DFT results

Compound, System, Functional, Remark, Result
binding of the NO3⁻ anion to [Ni(H2O)6]²⁺ yielding [Ni(NO3)(H2O)5]⁺ + H2O in water, "ligand, in any protonation state: nitrate", ωB97M-V/SMD//B3LYP-D4 with no outer waters, this method missed its lab check; the method's mean absolute error on like measurements is 8.1 log units, lg K for complex formation at 25 °C 3.1; standard-state reaction Gibbs free energy (25 °C) -18.0 kJ mol⁻¹
the aqueous equilibrium [La(H2O)9]³⁺ + NH3 ⇌ [La(NH3)(H2O)7]³⁺ + 2 H2O, -, ωB97M-V/SMD//B3LYP-D4 with 12 explicit outer waters, this method missed its lab check; the method's mean absolute error on like measurements is 1.8 log units, lg K for complex formation at 25 °C 0.1; standard-state reaction Gibbs free energy (25 °C) -0.4 kJ mol⁻¹
the aqueous equilibrium [Zn(H2O)6]²⁺ + C2H2N3⁻ ⇌ [Zn(C2H2N3)(H2O)5]⁺ + H2O, "ligand, in any protonation state: 1,2,4-triazole", ωB97M-V/SMD//B3LYP-D4 with no outer waters, this method missed its lab check; the method's mean absolute error on like measurements is 8.1 log units, lg K for complex formation at 25 °C 8.5; standard-state reaction Gibbs free energy (25 °C) -48.4 kJ mol⁻¹
[Ga(H2O)6]³⁺(aq) + C3H2O4²⁻(aq) ⇌ [Ga(C3H2O4)(H2O)4]⁺(aq) + 2 H2O, "ligand, in any protonation state: malonate", ωB97M-V/C-PCM//B3LYP-D4 with no outer waters, the same calculation in ωB97M-V/SMD missed its lab check, lg K for complex formation at 25 °C 38.4
binding of the C2H3O2⁻ anion to [Fe(C2H3O2)(H2O)5]²⁺ yielding [Fe(C2H3O2)2(H2O)4]⁺ + H2O in water, "ligand, in any protonation state: acetate", r2SCAN-D4/SMD//B3LYP-D4 with no outer waters, the same calculation in ωB97M-V/SMD missed its lab check; the method's mean absolute error on like measurements is 8.8 log units, lg K for complex formation at 25 °C 12.6
complex formation step C3H4N2 + [Co(H2O)6]³⁺ ⇌ [Co(C3H4N2)(H2O)5]³⁺ + H2O in aqueous medium, "ligand, in any protonation state: imidazole", ωB97M-V/C-PCM//B3LYP-D4 with no outer waters, "the same calculation in ωB97M-V/SMD missed its lab check; a ligand is largely a radical, so the oxidation state is only formal; a species may have a lower form", lg K for complex formation at 25 °C 22.2
[FeF4(H2O)2]⁻ + F⁻ = [FeF5(H2O)]²⁻ + H2O (aqueous), -, ωB97M-V/C-PCM//B3LYP-D4 with no outer waters, the same calculation in ωB97M-V/SMD missed its lab check, lg K for complex formation at 25 °C 9.0
the aqueous equilibrium [Cu(H2O)4]⁺ + C7H5N2⁻ ⇌ [Cu(C7H6N2)(OH)] + 3 H2O, "ligand, in any protonation state: benzimidazole", DLPNO-CCSD(T)/CBS//B3LYP-D4 plus ωB97M-V/SMD solvation with no outer waters, the same calculation in ωB97M-V/SMD missed its lab check; the method's mean absolute error on like measurements is 9.5 log units, lg K for complex formation at 25 °C 20.7
aqueous equilibrium [Ru(SO4)(H2O)5]⁺ + SO4²⁻ ⇌ [Ru(SO4)2(H2O)4]⁻ + H2O, "ligand, in any protonation state: sulfate", PBE0-D3(BJ)/SMD//B3LYP-D4 with 12 explicit outer waters, the same calculation in ωB97M-V/SMD missed its lab check; the method's mean absolute error on like measurements is 2.2 log units; a structure keeps a stray imaginary mode, lg K for complex formation at 25 °C 4.4
conversion of aqueous [Au(H2O)2]⁺ and C2H4NO2⁻ into dissolved [Au(C2H4NO2)(H2O)] plus H2O, "ligand, in any protonation state: glycinate", r2SCAN-D4/SMD//B3LYP-D4 with no outer waters, the same calculation in ωB97M-V/SMD missed its lab check; the method's mean absolute error on like measurements is 8.8 log units, lg K for complex formation at 25 °C 17.3
complex formation equilibrium NH2OH + [Co(NH2OH)(H2O)5]²⁺ ⇌ [Co(NH2OH)2(H2O)4]²⁺ + H2O in aqueous medium, "ligand, in any protonation state: hydroxylamine", PBE0-D3(BJ)/SMD//B3LYP-D4 with 12 explicit outer waters, the same calculation in ωB97M-V/SMD missed its lab check; the method's mean absolute error on like measurements is 2.2 log units, lg K for complex formation at 25 °C 3.4
complex-formation equilibrium Ag(H2O)4⁺ + S2O3²⁻ = Ag(S2O3)(H2O)⁻ + 3 H2O in aqueous medium, "ligand, in any protonation state: thiosulfate", PBE0-D3(BJ)/SMD//B3LYP-D4 with 12 explicit outer waters, the same calculation in ωB97M-V/SMD missed its lab check; the method's mean absolute error on like measurements is 2.2 log units, lg K for complex formation at 25 °C 8.7
aqueous-phase reaction [Ru(H2O)6]²⁺ + C2H7NO → [Ru(C2H7NO)(H2O)4]²⁺ + 2 H2O, "ligand, in any protonation state: ethanolamine", PBE0-D3(BJ)/SMD//B3LYP-D4 with no outer waters, the same calculation in ωB97M-V/SMD missed its lab check; the method's mean absolute error on like measurements is 8.8 log units, lg K for complex formation at 25 °C 13.6
aqueous equilibrium [In(H2O)6]³⁺ + CN⁻ ⇌ [In(CN)(H2O)6]²⁺, "ligand, in any protonation state: cyanide", ωB97M-V/C-PCM//B3LYP-D4 with no outer waters, the same calculation in ωB97M-V/SMD missed its lab check, lg K for complex formation at 25 °C 18.1
reaction of [Co(NO3)(H2O)5]⁺ with NO3⁻ in water yielding dissolved [Co(NO3)2(H2O)3] plus 2 H2O, "ligand, in any protonation state: nitrate", ωB97M-V/C-PCM//B3LYP-D4 with no outer waters, the same calculation in ωB97M-V/SMD missed its lab check, lg K for complex formation at 25 °C 2.8
solution-phase equilibrium C3H5NO2S²⁻ + [Cu(H2O)6]²⁺ ⇌ [Cu(C3H5NO2S)(H2O)3]⁰ + 3 H2O (solvent: water), "ligand, in any protonation state: L-cysteinate", ωB97M-V/C-PCM//B3LYP-D4 with no outer waters, the same calculation in ωB97M-V/SMD missed its lab check, lg K for complex formation at 25 °C 35.9
complex formation step C7H6N2 + [Ga(H2O)6]³⁺ ⇌ [Ga(C7H6N2)(H2O)5]³⁺ + H2O in aqueous medium, "ligand, in any protonation state: benzimidazole", ωB97M-V/SMD//B3LYP-D4 with no outer waters, this method missed its lab check; the method's mean absolute error on like measurements is 8.1 log units, lg K for complex formation at 25 °C 5.3; standard-state reaction Gibbs free energy (25 °C) -30.0 kJ mol⁻¹
aqueous-phase ligand exchange between [MoCl5(H2O)] and Cl⁻ yielding [MoCl6]⁻ + H2O, -, PBE0-D3(BJ)/SMD//B3LYP-D4 with no outer waters, the same calculation in ωB97M-V/SMD missed its lab check; the method's mean absolute error on like measurements is 8.8 log units, lg K for complex formation at 25 °C 11.7
aqueous equilibrium [Ag(CN)3]²⁻ + CN⁻ ⇌ [Ag(CN)4]³⁻, "ligand, in any protonation state: cyanide", ωB97M-V/SMD//B3LYP-D4 with no outer waters, this method missed its lab check; the method's mean absolute error on like measurements is 8.1 log units, lg K for complex formation at 25 °C -1.6; standard-state reaction Gibbs free energy (25 °C) 9.2 kJ mol⁻¹
[SbCl4(H2O)]⁻ + Cl⁻ = [SbCl5]²⁻ + H2O (aqueous), -, r2SCAN-D4/SMD//B3LYP-D4 with 12 explicit outer waters, the same calculation in ωB97M-V/SMD missed its lab check; the method's mean absolute error on like measurements is 1.9 log units, lg K for complex formation at 25 °C -2.1
binding of the C2H3O2⁻ anion to [Ru(H2O)6]²⁺ yielding [Ru(C2H3O2)(H2O)5]⁺ + H2O in water, "ligand, in any protonation state: acetate", PBE0-D3(BJ)/SMD//B3LYP-D4 with no outer waters, the same calculation in ωB97M-V/SMD missed its lab check; the method's mean absolute error on like measurements is 8.8 log units, lg K for complex formation at 25 °C 8.8
aqueous reaction of [Ag(H2O)4]⁺ with NH3 to form [Ag(NH3)(H2O)]⁺ and 3 H2O, -, ωB97M-V/SMD//B3LYP-D4 with 12 explicit outer waters, this method missed its lab check; the method's mean absolute error on like measurements is 1.8 log units, lg K for complex formation at 25 °C 2.3; standard-state reaction Gibbs free energy (25 °C) -13.1 kJ mol⁻¹
ligand exchange [Au(H2O)2]⁺ + C2H3N3 → [Au(C2H3N3)(H2O)]⁺ + H2O in water, "ligand, in any protonation state: 1,2,4-triazole", PBE0-D3(BJ)/SMD//B3LYP-D4 with 12 explicit outer waters, the same calculation in ωB97M-V/SMD missed its lab check; the method's mean absolute error on like measurements is 2.2 log units, lg K for complex formation at 25 °C 8.0
the aqueous equilibrium [Ru(H2O)6]²⁺ + C3H2O4²⁻ ⇌ [Ru(C3H2O4)(H2O)4] + 2 H2O, "ligand, in any protonation state: malonate", ωB97M-V/SMD//B3LYP-D4 with 12 explicit outer waters plus a DLPNO-CCSD(T) correction found without them, the same calculation in ωB97M-V/SMD missed its lab check; the method's mean absolute error on like measurements is 2.3 log units; a structure keeps a stray imaginary mode, lg K for complex formation at 25 °C 10.3
complex formation step N2H4 + [Ga(H2O)6]³⁺ ⇌ [Ga(N2H5)(OH)(H2O)4]³⁺ + H2O in aqueous medium, "ligand, in any protonation state: hydrazine", ωB97M-V/SMD//B3LYP-D4 with 12 explicit outer waters plus a DLPNO-CCSD(T) correction found without them, the same calculation in ωB97M-V/SMD missed its lab check; the method's mean absolute error on like measurements is 2.3 log units, lg K for complex formation at 25 °C 1.7
the aqueous equilibrium [CdF2(H2O)4] + F⁻ ⇌ [CdF3(H2O)2]⁻ + 2 H2O, -, r2SCAN-D4/SMD//B3LYP-D4 with no outer waters, the same calculation in ωB97M-V/SMD missed its lab check; the method's mean absolute error on like measurements is 8.8 log units, lg K for complex formation at 25 °C 10.2
aqueous-phase ligand exchange between [IrCl3(H2O)3] and Cl⁻ yielding [IrCl4(H2O)2]⁻ + H2O, -, ωB97M-V/SMD//B3LYP-D4 with no outer waters, this method missed its lab check; the method's mean absolute error on like measurements is 8.1 log units, lg K for complex formation at 25 °C 8.1; standard-state reaction Gibbs free energy (25 °C) -46.2 kJ mol⁻¹
complex formation equilibrium CH4N2O + [Zn(H2O)6]²⁺ ⇌ [Zn(CH4N2O)(H2O)5]²⁺ + H2O in aqueous medium, "ligand, in any protonation state: urea", PBE0-D3(BJ)/SMD//B3LYP-D4 with no outer waters, the same calculation in ωB97M-V/SMD missed its lab check; the method's mean absolute error on like measurements is 8.8 log units, lg K for complex formation at 25 °C 0.5
the aqueous equilibrium [Ce(H2O)9]⁴⁺ + Cl⁻ ⇌ [CeCl(H2O)7]³⁺ + 2 H2O, -, LC-ωPBE-D3(BJ)/SMD//B3LYP-D4 with no outer waters, the same calculation in ωB97M-V/SMD missed its lab check; the method's mean absolute error on like measurements is 8.8 log units, lg K for complex formation at 25 °C 12.0
binding of the C2H3O2⁻ anion to [Ce(C2H3O2)(H2O)7]²⁺ yielding [Ce(C2H3O2)2(H2O)6]⁺ + H2O in water, "ligand, in any protonation state: acetate", PBE0-D3(BJ)/SMD//B3LYP-D4 with 12 explicit outer waters, the same calculation in ωB97M-V/SMD missed its lab check; the method's mean absolute error on like measurements is 2.2 log units, lg K for complex formation at 25 °C 4.5
complex formation step NH2OH + [Sc(H2O)7]³⁺ ⇌ [Sc(NH2OH)(H2O)6]³⁺ + H2O in aqueous medium, "ligand, in any protonation state: hydroxylamine", r2SCAN-D4/SMD//B3LYP-D4 with no outer waters, the same calculation in ωB97M-V/SMD missed its lab check; the method's mean absolute error on like measurements is 8.8 log units, lg K for complex formation at 25 °C 5.8
solution-phase equilibrium HPO4²⁻ + [Sr(H2O)9]²⁺ ⇌ [Sr(HPO4)(H2O)7]⁰ + 2 H2O (solvent: water), "ligand, in any protonation state: phosphate", r2SCAN-D4/SMD//B3LYP-D4 with no outer waters, the same calculation in ωB97M-V/SMD missed its lab check; the method's mean absolute error on like measurements is 8.8 log units, lg K for complex formation at 25 °C 9.1